Simulation summary

| crystal | functional | interface energy E_int [J m⁻²] |
|---|---|---|
| interface between Ti₃Au and diamond(111) | r²SCAN | 2.52 |